Simulation summary

We ran GGA-PBEsol on a 4-atom Bi cluster on bare β-Si₃N₄(0001) (before reaction with the surface) (remark: the same calculation in r2SCAN+rVV10 missed its lab check; the surface is metastable, as it has a lower form) and found that its energy change on going from the flat-lying to the heaped or upright form is -0.60 eV.

We ran r²SCAN+rVV10 on a 3-atom Ru cluster on TiN(111) capped by 1 ML NH occupying the N sites of the following layer (before reaction with the surface) (remark: this method missed its lab check; a much lower form counts as reacted only by a slightly stretched bond; rests on an intact structure that is metastable against reacting with the surface; an idealized termination; the flat form isn't level) and found that its energy change on going from the flat-lying to the heaped or upright form is -0.70 eV.